amorphous 1:3:2 indium-gallium-zinc oxide, O atom (bonded to 1 Ga and 3 Zn; 2.79 Å from the defect) at interstitial H (charge -1; as H on metal; nearest metals Ga at 1.6 Å, Ga at 2.4 Å, Zn at 2.4 Å, Ga at 2.8 Å and Zn at 2.9 Å); r2SCAN meta-GGA (remark: such values missed their lab check; a learned potential made the glass; usually not the lowest form at this charge; includes a lasting rearrangement of the glass); ¹⁷O quadrupole coupling constant (C_Q): -3.24 MHz; η (EFG): 0.82
amorphous 1:2:1 indium-gallium-zinc oxide, O atom (bonded to 1 In, 2 Ga and 1 Zn at 1.91 to 2.21 Å), defect-free, quenched sample 1; LAK on r2SCAN geometries (remark: such values missed their lab check; a learned potential made the glass); ¹⁷O quadrupole coupling constant (C_Q): 2.90 MHz
amorphous oxide of In and Zn in the atomic ratio 1:5, O atom (bonded to 1 In and 3 Zn; 3.15 Å from the defect) at interstitial H (charge +1; as a hydroxyl; nearest metals Zn at 2.5 Å, Zn at 2.5 Å, Zn at 2.6 Å, Zn at 2.7 Å and Zn at 2.8 Å); LAK on r2SCAN geometries (remark: such values missed their lab check; a learned potential made the glass; includes a lasting rearrangement of the glass); ¹⁷O quadrupole coupling constant (C_Q): 2.32 MHz
amorphous InGaZnO₄, O atom (bonded to 2 In, 1 Ga and 1 Zn; to 1 In, 1 Ga and 1 Zn without the defect; 3.63 Å from the defect) at an O vacancy (charge +2; the missing O was bonded to 1 In and 3 Zn; nearest metals Zn at 2.0 Å, In at 2.2 Å, Zn at 2.4 Å, Zn at 2.7 Å and Zn at 3.3 Å); r2SCAN meta-GGA (remark: such values missed their lab check; a learned potential made the glass; includes a lasting rearrangement of the glass); ¹⁷O quadrupole coupling constant (C_Q): -3.15 MHz; η (EFG): 0.27
amorphous 2:1:2 indium-gallium-zinc oxide, O atom (bonded to 2 Ga and 1 Zn; to 1 In and 2 Ga without the defect; 3.17 Å from the defect) at an O vacancy holding two H (charge 0; as two H on metals; the missing O was bonded to 2 In and 2 Zn; nearest metals In at 2.2 Å, In at 2.2 Å, Zn at 2.6 Å, Zn at 3.1 Å and In at 3.7 Å); HSE06 on r2SCAN geometries (remark: such values missed their lab check; a learned potential made the glass); ¹⁷O quadrupole coupling constant (C_Q): 4.40 MHz
amorphous oxide of In and Zn in the atomic ratio 5:1, O atom (bonded to 3 In and 1 Zn at 2.05 to 2.28 Å), defect-free, quenched sample 2; r2SCAN with semicore states (remark: such values missed their lab check; a learned potential made the glass); ¹⁷O quadrupole coupling constant (C_Q): 3.15 MHz
amorphous oxide of In and Ga in the atomic ratio 3:1, O atom (bonded to 3 In and 1 Ga; 3.95 Å from the defect) at interstitial H (charge +1; as a hydroxyl; nearest metals In at 2.5 Å, In at 2.7 Å, In at 2.7 Å, Ga at 2.8 Å and Ga at 2.9 Å); LAK on r2SCAN geometries (remark: such values missed their lab check; a learned potential made the glass; includes a lasting rearrangement of the glass); ¹⁷O quadrupole coupling constant (C_Q): -2.87 MHz
amorphous In-Ga-Zn oxide (In:Ga:Zn = 2:2:1), O atom (bonded to 2 Ga and 1 Zn at 1.82 to 1.99 Å), defect-free, quenched sample 2; r2SCAN meta-GGA (remark: such values missed their lab check; a learned potential made the glass); ¹⁷O quadrupole coupling constant (C_Q): 5.22 MHz; η (EFG): 0.47
amorphous In-Ga oxide (In:Ga = 1:5), O atom (bonded to 3 Ga; 2.58 Å from the defect) at an O vacancy holding one H (charge -1; as H on metal; the missing O was bonded to 3 Ga; nearest metals Ga at 1.8 Å, Ga at 1.9 Å, Ga at 2.2 Å, Ga at 3.3 Å and Ga at 3.9 Å); HSE06 on r2SCAN geometries (remark: such values missed their lab check; a learned potential made the glass; metals trap two of the electrons, and in HSE06 such forms are almost never as stable as charge +1); ¹⁷O quadrupole coupling constant (C_Q): 6.49 MHz
amorphous 1:1:2 indium-gallium-zinc oxide, O atom (bonded to 1 In and 2 Zn; 3.49 Å from the defect) at interstitial H (charge +1; as a hydroxyl; nearest metals In at 2.5 Å, Zn at 2.5 Å, In at 2.7 Å, In at 2.7 Å and Zn at 2.7 Å); r2SCAN meta-GGA (remark: such values missed their lab check; a learned potential made the glass); ¹⁷O quadrupole coupling constant (C_Q): -2.06 MHz; η (EFG): 0.42
amorphous oxide of In and Ga in the atomic ratio 1:2, O atom (bonded to 1 In and 2 Ga at 1.84 to 2.17 Å) (the higher in coupling of 2 such), defect-free, quenched sample 1; LAK on r2SCAN geometries (remark: such values missed their lab check; a learned potential made the glass); ¹⁷O quadrupole coupling constant (C_Q): 4.11 MHz
amorphous 2:1:3 indium-gallium-zinc oxide, O atom (bonded to 2 In and 1 Ga; 2.42 Å from the defect) at an O vacancy holding two H (charge +2; as one H on metal and a hydroxyl; the missing O was bonded to 1 In and 3 Zn; nearest metals Zn at 1.7 Å, Zn at 2.2 Å, Zn at 2.2 Å, In at 2.5 Å and Zn at 3.0 Å); r2SCAN meta-GGA (remark: such values missed their lab check; a learned potential made the glass); ¹⁷O quadrupole coupling constant (C_Q): 4.92 MHz; η (EFG): 0.54
amorphous In-Ga-Zn oxide (In:Ga:Zn = 4:2:3), O atom (bonded to 1 Ga and 2 Zn; 3.77 Å from the defect) at interstitial H (charge +1; as a hydroxyl; nearest metals Zn at 2.2 Å, Zn at 2.6 Å, In at 2.6 Å, In at 2.7 Å and In at 2.8 Å); LAK on r2SCAN geometries (remark: such values missed their lab check; a learned potential made the glass); ¹⁷O quadrupole coupling constant (C_Q): 3.23 MHz
amorphous 2:1:1 indium-gallium-zinc oxide, O atom (bonded to 3 In and 1 Zn; to 2 In and 1 Zn without the defect; 3.45 Å from the defect) at an O vacancy (charge 0; the missing O was bonded to 1 Ga and 2 Zn; nearest metals Ga at 1.6 Å, Zn at 1.6 Å, Zn at 2.8 Å, Zn at 3.0 Å and Zn at 3.3 Å); r2SCAN meta-GGA (remark: such values missed their lab check; a learned potential made the glass); ¹⁷O quadrupole coupling constant (C_Q): -1.42 MHz; η (EFG): 0.71
amorphous 1:3:6 indium-gallium-zinc oxide, O atom (bonded to 1 Ga and 3 Zn; 3.96 Å from the defect) at an O vacancy holding two H (charge +2; as one H on metal and a hydroxyl; the missing O was bonded to 1 In, 1 Ga and 1 Zn; nearest metals Ga at 2.1 Å, Zn at 2.5 Å, In at 2.7 Å, Zn at 3.3 Å and Ga at 3.5 Å); HSE06 on r2SCAN geometries (remark: such values missed their lab check; a learned potential made the glass); ¹⁷O quadrupole coupling constant (C_Q): -1.31 MHz
amorphous 5:1:3 indium-gallium-zinc oxide, O atom (bonded to 2 In and 1 Zn; 1.66 Å from the defect) at interstitial H (charge -1; as a hydroxyl; nearest metals Zn at 2.7 Å, In at 2.8 Å, In at 2.8 Å, In at 2.8 Å and Zn at 2.9 Å); LAK on r2SCAN geometries (remark: such values missed their lab check; a learned potential made the glass; it may ionize in a larger cell; metals trap two of the electrons, and in HSE06 such forms are almost never as stable as charge +1; includes a lasting rearrangement of the glass); ¹⁷O quadrupole coupling constant (C_Q): -3.72 MHz
amorphous 5:1:6 indium-gallium-zinc oxide, O atom (bonded to 4 In; 3.10 Å from the defect) at interstitial H (charge +1; as a hydroxyl; nearest metals Zn at 2.4 Å, Zn at 2.4 Å, In at 2.5 Å, Zn at 2.8 Å and In at 2.9 Å); HSE06 on r2SCAN geometries (remark: such values missed their lab check; a learned potential made the glass); ¹⁷O quadrupole coupling constant (C_Q): 4.11 MHz
amorphous In₂O₃, O atom (bonded to 4 In at 2.08 to 2.40 Å), defect-free, quenched sample 4; LAK on r2SCAN geometries (remark: such values missed their lab check; a learned potential made the glass); ¹⁷O quadrupole coupling constant (C_Q): -1.16 MHz
amorphous In-Ga oxide (In:Ga = 1:1), O atom (bonded to 2 In and 1 Ga at 1.83 to 2.19 Å), defect-free, quenched sample 4; r2SCAN with semicore states (remark: such values missed their lab check; a learned potential made the glass); ¹⁷O quadrupole coupling constant (C_Q): 5.01 MHz
amorphous In-Ga-Zn oxide (In:Ga:Zn = 1:4:1), O atom (bonded to 2 Ga and 1 Zn; 2.77 Å from the defect) at an O vacancy holding two H (charge 0; as two H on metals; the missing O was bonded to 1 In and 2 Ga; nearest metals Ga at 2.1 Å, Ga at 2.4 Å, In at 2.5 Å, Ga at 2.9 Å and Ga at 3.3 Å); LAK on r2SCAN geometries (remark: such values missed their lab check; a learned potential made the glass; the sign means little, as η is near 1); ¹⁷O quadrupole coupling constant (C_Q): 4.70 MHz
amorphous In-Ga-Zn oxide (In:Ga:Zn = 1:1:4), O atom (bonded to 4 Zn; 3.74 Å from the defect) at interstitial H (charge +1; as a hydroxyl; nearest metals Zn at 2.3 Å, Zn at 2.4 Å, Zn at 2.4 Å, Zn at 2.6 Å and Zn at 2.7 Å); r2SCAN meta-GGA (remark: such values missed their lab check; a learned potential made the glass; includes a lasting rearrangement of the glass); ¹⁷O quadrupole coupling constant (C_Q): -2.18 MHz; η (EFG): 0.21
amorphous 10:1:1 indium-gallium-zinc oxide, O atom (bonded to 2 In, 1 Ga and 1 Zn at 1.91 to 2.30 Å), defect-free, quenched sample 3; r2SCAN with semicore states (remark: such values missed their lab check; a learned potential made the glass); ¹⁷O quadrupole coupling constant (C_Q): 3.82 MHz
amorphous 4:1:1 indium-gallium-zinc oxide, O atom (bonded to 4 In at 2.12 to 2.30 Å), defect-free, quenched sample 1; r2SCAN with semicore states (remark: such values missed their lab check; a learned potential made the glass); ¹⁷O quadrupole coupling constant (C_Q): 1.43 MHz
amorphous In-Zn oxide (In:Zn = 1:3), O atom (bonded to 1 In and 3 Zn at 1.97 to 2.22 Å), defect-free, quenched sample 4; r2SCAN with semicore states (remark: such values missed their lab check; a learned potential made the glass); ¹⁷O quadrupole coupling constant (C_Q): -2.38 MHz